We ran r²SCAN on La$_{2}$Co$_{2}$Ge$_{2}$C (C2/m, #12) and found that its volume is 18 Å³ per atom.
When Tl$_{4}$SnSe$_{4}$ (P2$_{1}$/c, #14) is calculated with r2SCAN+rVV10, the formation energy per atom is -0.5 eV/atom.
When MgTi$_{4}$Zn$_{5}$ (P4/mmm, #123) is calculated with r²SCAN, the density of electronic states at ε$_{F}$ is 0.38 per eV per atom.
We ran r²SCAN on YMgPd6 (P4/mmm) and found that its ε$_{2}$^inter(3 eV) is 14 and its ε$_{2}$^inter(5 eV) is 6.8.